TaNbMo2Se8 (Pmm2) by optB88-vdW -> formation energy per atom -0.74 eV/atom
Cd10SeSTe8 (Pm, #6) by PW91 (remark: doubtful: it includes the strain energy of another functional's geometry) -> formation energy per atom -0.46 eV/atom
Cd6SeS5 (Cm, #8) by PET-OMAD-S+D3(BJ) (machine-learned potential) -> formation energy per atom -0.63 eV/atom
HfTiSi4 (P2/c) by PET-OMAD-S (machine-learned potential) -> formation energy per atom -0.63 eV/atom
Al5AsP2Sb2 (P1) by WC (remark: doubtful: it includes the strain energy of another functional's geometry) -> formation energy per atom -0.36 eV/atom
Au2In2SnSb (Amm2) by DFT-PBEsol -> formation energy per atom -0.15 eV/atom
CdIrO3 (Cmcm) by DFT-r2SCAN (remark: doubtful: it includes the strain energy of another functional's geometry) -> formation energy per atom -0.96 eV/atom
In2AlPAs2 (Cm) by DFT-PBE -> formation energy per atom -0.34 eV/atom